Computed values

According to transition-state theory on HSE06-D3(BJ)//r2SCAN+rVV10, bis(ethylcyclopentadienyl)ruthenium adsorbed on a full inhibitor layer of benzotriazole (bound by benzotriazole + NH2* → C6H4N3* + NH3; 3.4 per nm²), less one molecule per cell, on amorphous Si3N4 with 4.3 NH2 and 4.3 NH per nm² (1.16 nm² cell, gas at 10 Pa) (remark: not checked against measurements; one patch of a glass that a learned potential made; the slab has a lower form; with estimated vibrations) has a log10 of the equilibrium fractional coverage by the intact molecule, ignoring reactions (250 °C) of -4.4.